First-principles data

Calculations on the gas-phase dissociative ionization e⁻ + Ge(SiMe3)Cl3 → Ge(SiMe3)Cl2 + Cl⁺ + 2 e⁻ with ωB97M-V//ωB97X-D3(BJ) (remark: not checked against measurements) yield a thermochemical onset at 0 K of 16.90 eV.
Calculations on the interstitial O₂ molecule in InGaZnO₄ (amorphous, low density, 5.24 g/cm³) (cavity-adjacent position occupied in the 0 charge state by spin-triplet O₂, both O atoms uncoordinated by metal) with DD-PBE0 (remark: a learned potential made the glass; not checked against measurements, and a related check on crystals missed; one site in one model) yield an effective U parameter (correlation energy) of -0.12 eV.
Calculations on an O atom (bonded to 4 Hf at 2.04 to 2.25 Å; 4.5 Å into the amorphous HfO2 from the SiO2/HfO2 interface nearest the channel's upper face) in a stack of HfO2/nitrided SiO2 on Si(001) with HSE06 ΔSCF (remark: atoms' shifts narrowly missed their lab check; one small model of the interface; includes this model's interface dipole) yield an O 1s XPS chemical shift referenced to the mean line in the interior of the amorphous SiO₂ above the channel of -0.94 eV.
With PBE0-D3(BJ)//ωB97X-D3(BJ), we obtain for the gas-phase ion-pair formation e⁻ + MeOCH2CH2OMe → CH3OCH2CH2O⁺ (as loosely held pieces) + CH3⁻ + e⁻ (parent molecule: 1,2-dimethoxyethane) (remark: not checked against measurements) a thermochemical onset at 0 K of 9.51 eV.
With DFT-HSE06, we obtain for interstitial F in a stack of amorphous HfO2 and amorphous SiO2 between TiN(001) electrodes with 1.7 more O per nm² (1.8 Å from the electrode's outer plane at interface 1 (with the amorphous HfO2), 8.6×10¹³ per cm²) (remark: one site in one model; includes a wider rearrangement of the stack; only its sign was checked against measurements) an electron barrier shift (positive for an increase in effective work function) of -0.20 eV.
With transition-state theory on rev-vdW-DF2//r2SCAN+rVV10, we obtain for the reaction [C5HF6O2]* + Ru(EtCp)2 → EtCp* + [C5HF6O2]Ru(EtCp)* (Ru(EtCp)2 = bis(ethylcyclopentadienyl)ruthenium) at a full inhibitor layer of hexafluoroacetylacetone (enol) (bound by Hhfac → C5HO2F6* + ½ H2; 2.8 per nm²) on bare TiN(100) slab (1.78 nm² slab cell, gas phase at 10 Pa) (remark: not checked against measurements; from a constrained structure, not a true saddle; its electronic state is in doubt; the final products' energy is unknown; with estimated vibrations) a log10 of the net rate per site in s⁻¹ at 150 °C, ignoring competing reactions of -100.3, a log10 of the net rate per site in s⁻¹ at 250 °C, ignoring competing reactions of -81.4 and a log10 of the net rate per site in s⁻¹ at 350 °C, ignoring competing reactions of -68.4.
With rev-vdW-DF2, we obtain for C diffusion into the stepped Ir(211) surface (θ_C = 1.4 atoms/nm², lowest surface minimum → lowest subsurface minimum ≤ 2.15 Å deep) an overall activation barrier E_a (not ZPE-corrected) of 1.23 eV, a ZPE-corrected barrier minus uncorrected barrier of -0.02 eV and a kinetic prefactor (300 °C) of 8.2e+12 s⁻¹.
Calculations on the gas-phase dissociative electron attachment e⁻ + SnH2Me → SnH2 + CH3⁻ with B2GP-PLYP-D3(BJ)//ωB97X-D3(BJ) (remark: not checked against measurements) yield a thermochemical onset at 0 K of 1.72 eV.
Calculations on an O atom (bonded to 4 In; 2.54 Å from the defect) at an O vacancy holding two H (charge 0; as two H on metals; the missing O was bonded to 4 In; nearest metals In at 2.1 Å, In at 2.1 Å, In at 2.3 Å, In at 2.5 Å and In at 3.5 Å) in amorphous In-Zn oxide (In:Zn = 1:1) with DFT-r2SCAN (remark: not checked against measurements; a learned potential made the glass; includes a lasting rearrangement of the glass; with the core hole its sign may differ) yield an initial-state chemical shift of the O 1s binding energy from its mean in the defect-free film of -0.26 eV and an initial-state oxygen 1s core-electron binding energy minus that of the same atom without the defect of 0.39 eV.
Calculations on gaseous GeH(thf) (name: hydrido(tetrahydrofuran)germanium) with ωB97M-V//ωB97X-D3(BJ) (remark: not checked against measurements) yield an adiabatic electron affinity (anion is a weakly bound complex of fragments) of 0.70 eV.
With r2SCAN with HSE06 band edges, we obtain for interstitial Si in bixbyite In2O3 in Ia-3 (in the growth that favours it most, with chemical potentials relative to the elements of -3.03 eV for Si) (remark: a lower state may be missing; an unsure finite-size correction; not checked against measurements) an E_f(q = +4, E_F = E_VBM) of -6.75 eV and an E_form (E_F at midgap) of -1.54 eV.
Calculations on a Ptᵢ center in cubic GaAs with r2SCAN with HSE06 band edges (remark: a lower state may be missing; unreliable, as a larger cell changes the relaxation energy greatly) yield an average phonon energy ⟨ħω⟩ for electron trapping at a defect of charge +1 of 20 meV.
With ωB97X-D3(BJ), we obtain for gaseous Mg(SMe)2⁻ (doublet, anion of: bis(methanethiolato)magnesium) a shortest centre–ligand Mg–S bond distance of 2.381 Å, a longest center-to-ligand Mg–S distance of 2.387 Å and a S–Mg–S interatomic angle of 112 degrees.
Calculations on ethylenediamine-promoted hydrolytic cleavage of the Si–N bond of Si(OH)₃-NH₂ (a cluster representing silicon nitride) in water (associative pathway, 3 additional explicit waters, etchant concentration 1 mol/L) with ωB97M-V/SMD//B3LYP-D4 (remark: this method missed its lab check; the change with temperature is unreliable; ωB97M-V's Si-N barriers are far below those from measured etch rates) yield an activation free energy at 80 °C (largest rise from the reactants or any earlier minimum) of 52.3 kJ mol⁻¹ and a common logarithm of the transition-state theory (TST) rate per bond per second in 1 molar etchant at 80 °C of 5.1.
With BEEF-vdW on rescaled rev-vdW-DF2 geometries, we obtain for interstitial P in the subsurface of Al-terminated RuAl(100) (1.4 P/nm², most stable site at a depth of 2.15–4.3 Å) (remark: the same calculation in rev-vdW-DF2 missed its lab check on pure metals; metastable, as a structure with a displaced host atom lies over 1 eV lower) a phosphorus absorption energy (gas reference: PH₃ minus 3/2 H₂, negative for exothermic uptake) of 2.70 eV and an energy referenced to phosphorus adsorbed on the surface of 4.07 eV.
Calculations on the ligand transfer O* + COCl2 → O-COCl* + Cl*, which hands Cl to a top Al atom (originally bonded to 3 O) on bare alpha-Al₂O₃(0001) (1.37 nm² supercell) with r2SCAN+rVV10 (remark: not checked against measurements) yield an adsorption energy E_ads prior to reaction, with negative values for exothermic adsorption of -1.00 eV, a ΔE from the separated reactants to the product of -2.46 eV and a reaction energy from the separated reactants to the product, at the best site found of -2.54 eV.
Calculations on gaseous Al(NCO) (name: (isocyanato)aluminium) with ωB97M-V//ωB97X-D3(BJ) yield a ΔE for cation relaxation from the neutral equilibrium structure of -0.24 eV.
Calculations on the gas-phase reaction NbF5(NCMe) → NbF5 + MeCN (NCMe: acetonitrile) with a collision-limit estimate on ωB97M(2)//PBE0-D3(BJ) (remark: not checked against measurements) yield a log10 of an upper bound on the high-pressure rate constant in s⁻¹ at 200 °C of 8.4, a log10 of an upper bound on the high-pressure rate constant in s⁻¹ at 300 °C of 10.0 and a log10 of an upper bound on the high-pressure rate constant in s⁻¹ at 400 °C of 11.1.
Calculations on regular indium-oxygen bond near the interface of amorphous Al₂O₃ on amorphous InGaZn₄O₇ (2.0 Å into the amorphous InGaZn4O7 from interface 2, total charge 0, reaction: among the atoms of In-O + HF, a step that breaks In-O, Zn-F, Zn-O, Zn-O, O-H and Al-O and forms In-F, Zn-O, Zn-O, Zn-F, O-Al, Al-O and O-H) with DFT-r2SCAN (remark: one path at one site in one model; not checked against measurements) yield an energy difference between final and initial states, E_f − E_i of -0.53 eV.
With HSE06 on r2SCAN geometries, we obtain for a Ga atom (neighbours O at 1.79, 1.83, 1.92, 1.99 and 2.12 Å; nearest metal Ga at 2.88 Å; 2.44 Å from the defect) at interstitial H (charge +1; as a hydroxyl; nearest metals Ga at 2.4 Å, In at 2.6 Å, Ga at 2.9 Å, In at 3.0 Å and In at 3.2 Å) in indium gallium oxide (amorphous, 1 In per 1 Ga) (remark: such values missed their lab check; a learned potential made the glass) a ⁷¹Ga quadrupole coupling C_Q (eQV_zz/h) of -30.9 MHz and a η (EFG) of 0.18.
With r2SCAN+rVV10, we obtain for a free-standing (101) slab of tetragonal (P42/nmc) Hf₀.₅Zr₀.₅O₂ with 5 cation layers (hkl for a 3.6 × 3.6 × 5.2 Å cell, Hf/Zr planes alternating, 1 × (O → 2 F) per face per 45 Å²) (remark: not checked against measurements) a mean M–(μ_4-O) bond distance on the face with the higher vacuum energy level of 2.21 Å and a mean Bader charge q_B of oxygen with 4 cation neighbours at the face where the vacuum level is higher of -1.34 e.
Calculations on CH₃* dissociation to CH₂* and H* on the Mo/N termination of β-Mo₂N(001) with harmonic transition-state theory on optB88-vdW//rev-vdW-DF2 (remark: the same calculation in rev-vdW-DF2 missed its lab check on barriers) yield a log10 of the forward rate coefficient in s⁻¹ at 200 °C of 6.9, a log10 of the forward rate coefficient in s⁻¹ at 300 °C of 8.0, a log10 of the forward rate coefficient in s⁻¹ at 400 °C of 8.7 and a 300 °C reverse rate constant per site at unit coverages, log10(k/s⁻¹) of 5.7.
Calculations on SiH₂OCH(CH₂N(CH₃)₂)(CH₃)* → SiHOCH(CH₂N(CH₃)₂)(CH₃)* + H* on the Cu(111) surface with r2SCAN+rVV10//rev-vdW-DF2 (remark: the same calculation in rev-vdW-DF2 missed its lab check) yield an E_a from the adsorbed reactant of 0.18 eV.
Calculations on H₂O₂/AlN(0001) with NH₂ and NH₃ on the top-layer Al atoms in a 3:1 ratio (associative (non-dissociative) adsorption at 1.00 nm⁻²) with r2SCAN+rVV10 (remark: the slab has an unscreened polarization field) yield a net Bader charge of the adsorbate of -0.07 e and an adsorption-induced vacuum level shift of 0.50 eV.
With DFT-PBEsol, we obtain for the band of the antisymmetric C-H stretch of CH3 bonded to O (mixed with the symmetric C-H stretch of CH3 bonded to C; 2 modes per cell) at the reacting site after the step N-H* + Hf(MeCp)2Me(OMe) → N-Hf(MeCp)2(OMe)* + CH4 on β-Si3N4(0001) with 6.0 NH2 and 6.0 NH per nm² (1.5 nm² cell) (remark: the product may have lower forms) an average bond length for the stretching mode of 1.109 Å.
With DFT-r2SCAN, we obtain for an O atom (bonded to 1 In and 2 Ga at 1.84 to 2.35 Å) in amorphous In-Ga-Zn oxide (In:Ga:Zn = 1:3:2) (defect-free, quenched sample 7) (remark: such values missed their lab check; a learned potential made the glass) a ¹⁷O quadrupole coupling constant (C_Q) of 5.96 MHz and a η (EFG) of 0.32.
Calculations on zinc blende AlN with Ca on 4.17% of the cation sites and Hf on 4.17% of the cation sites (stress-free, one quasi-random Al44Ca2Hf2N48 cell) with DFT (LDA) (remark: not checked against measurements) yield a cell parameter a of 4.398 Å.
With transition-state theory on optB88-vdW//r2SCAN+rVV10 (no better than guessing on published processes), we obtain for the initial uptake of MoCl5 after the inhibitor diethyl disulfide (100 Pa; a layer with a one-molecule gap in each cell wherever it stays) on clean W(110) vs. a-Si₃N₄, σ(NH₂) = 4.3 nm⁻², σ(NH) = 4.3 nm⁻² (partial pressure of the precursor: 10 Pa) (remark: r2SCAN+rVV10 missed its lab check on sticking probabilities; first steps on ideal surfaces, not a film's selectivity; one patch of a glass that a learned potential made; the slab has a lower form; this approach missed its lab check on selectivity; uptake on Si3N4 may be too high; uptake on W(110) is rough) a lg of the substrate-to-substrate uptake rate ratio, W(110) divided by Si₃N₄, T = 250 °C of 0.0, a lg of the substrate-to-substrate uptake rate ratio, W(110) divided by Si₃N₄, T = 400 °C of 0.0 and a lg of the substrate-to-substrate uptake rate ratio, W(110) divided by Si₃N₄, T = 550 °C of 0.4.
With PW6B95-D3(BJ)//ωB97X-D3(BJ), we obtain for the post-reactive complex in the gas-phase abstraction reaction of RhCl₃ with SiCl₃ to give RhCl₂ and SiCl₄ (doublet spin state) (remark: not checked against measurements; a ground state's spin is unsure) a H_rel (298 K, separated reactants as zero) of -277.7 kJ mol⁻¹.
Calculations on the reaction SiHCl3(g) → SiHCl2* + Cl* (dissociative adsorption; the two halves go to the two atoms of one dimer) at whichever two nearby dimer atoms give the lowest path (bare Si and bare Si) on biaxially strained (+1.5%) clean Si(001)-(2×1) (2.44 nm² supercell) with HSE06-D3(BJ)//r2SCAN+rVV10 (remark: r2SCAN+rVV10 missed its lab check on barriers; a barrierless path may exist) yield an activation barrier relative to the adsorbed state of 0.08 eV, a transition-state energy relative to the separated reactants of -0.44 eV, a ΔE‡_rev of 2.22 eV and an overall barrier height, largest energy difference between any state and a later, higher one of 0.08 eV.
Calculations on HF on GaN(0001) with Cl:top-Ga = 3:4 (associative (non-dissociative) adsorption at 0.95 nm⁻²) with r2SCAN+rVV10 (remark: distant slab atoms move, so it may depend on the cell's size; the slab has an unscreened polarization field) yield a net Bader charge of the adsorbate of -0.08 e and an adsorption-induced vacuum level shift of 0.14 eV.
With TASK, we obtain for near-interface Al_In in an a-HfO₂/a-In₃GaZn₂O₈ stack (d_int = 3.3 Å (in a-In₃GaZn₂O₈, from interface #1)) (remark: one site in one model; one charge is only metastable; the glass itself may hold the carrier; includes a wider rearrangement of the stack; the same calculation in HSE06 missed its lab check) a thermodynamic charge-state transition energy (+2/+1) measured from the valence band top of amorphous In₃GaZn₂O₈ of -0.02 eV and a thermodynamic charge-state transition energy (+2/0) measured from the valence band top of amorphous In₃GaZn₂O₈ of -0.43 eV.